- hexagonal Mo3TiS8 (P-6m2), (0001) in-plane biaxial strain of -3%, no out-of-plane cell relaxation: r²SCAN+rVV10 (remark: doubtful: the average over energy may be far from the value at the Fermi level itself, and can even change the other way) mean density of states in a window of roughly ±0.4 eV centred on EF 0.113 states/eV per atom
- orthorhombic ReWSn2S8 (Pmm2): LDA (remark: doubtful: the cells may differ in a second way, such as a distortion that only some of them made, so their differences needn't come from the stated change) mean density of states in a window of roughly ±0.4 eV centred on EF 0.347 states/eV per atom
- trigonal MoTiSSe3 (P3m1), (0001) in-plane biaxial strain of -3%, no out-of-plane cell relaxation: PBE+D3(BJ) mean density of states in a window of roughly ±0.4 eV centred on EF 0.332 states/eV per atom, elastic strain energy 24.14 meV/atom, ⟨σ∥⟩ (tension positive) -6.511 GPa
- cubic Si3As4 (Fd-3m): MS2 (remark: doubtful) mean density of states in a window of roughly ±0.4 eV centred on EF 0.357 states/eV per atom
- Hf3V2Se8Te2 (P3m1), +1.5% uniaxial strain along [1-100], other dimensions held: LDA mean density of states in a window of roughly ±0.4 eV centred on EF 0.497 states/eV per atom, spin polarization near the Fermi level 56.87 %, largest local magnetic moment (spin contribution) 1.430 μB
- hexagonal W3HfC2 (P63/mmc), (0001) in-plane biaxial strain of -1%: PBEsol mean density of states in a window of roughly ±0.4 eV centred on EF 0.695 states/eV per atom, elastic strain energy 3.563 meV/atom, ⟨σ∥⟩ (tension positive) -4.313 GPa
- Ge2InSbTe5 (P-3m1), +1.6% biaxial strain in the (0001) plane: rev-vdW-DF2 mean density of states in a window of roughly ±0.4 eV centred on EF 0.250 states/eV per atom, elastic strain energy 3.380 meV/atom, ⟨σ∥⟩ (tension positive) 1.132 GPa
- Mg5Cu2O7 (I4/mmm): PBE mean density of states in a window of roughly ±0.4 eV centred on EF 0.245 states/eV per atom, spin polarization near the Fermi level -33.62 %, largest local magnetic moment (spin contribution) 0.487 μB
- monoclinic ordered Hf0.25Ti0.75Si (Pm): LDA mean density of states in a window of roughly ±0.4 eV centred on EF 0.371 states/eV per atom
- tetragonal Ni7Co2Fe2Cr (P-4m2): vdW-DF-cx mean density of states in a window of roughly ±0.4 eV centred on EF 1.058 states/eV per atom, spin polarization near the Fermi level -16.00 %, largest local magnetic moment (spin contribution) 2.831 μB
- In2CuSn3 (P63/mmc), on the lattice of Au2CuSn3: rev-vdW-DF2 (remark: doubtful) mean density of states in a window of roughly ±0.4 eV centred on EF 0.421 states/eV per atom
- trigonal ReSnS2Se2 (P3m1), (0001) in-plane biaxial strain of -3%, no out-of-plane cell relaxation: PBE+D3(BJ) mean density of states in a window of roughly ±0.4 eV centred on EF 0.601 states/eV per atom, elastic strain energy 19.67 meV/atom, ⟨σ∥⟩ (tension positive) -4.748 GPa
- orthorhombic Mo3NbS8 (Pmm2), applied [100]–[001] shear of +1.5%: LDA mean density of states in a window of roughly ±0.4 eV centred on EF 0.241 states/eV per atom, elastic strain energy 1.022 meV/atom, τ 1.261 GPa
- hexagonal CrLaGe3 (P63/mmc), without spin polarization: LDA mean density of states in a window of roughly ±0.4 eV centred on EF 0.659 states/eV per atom
- monoclinic CoTiTe4 (P2/m): rVV10 mean density of states in a window of roughly ±0.4 eV centred on EF 0.682 states/eV per atom
- trigonal GaAl4P7N12 (P3m1): PBEsol mean density of states in a window of roughly ±0.4 eV centred on EF 0.171 states/eV per atom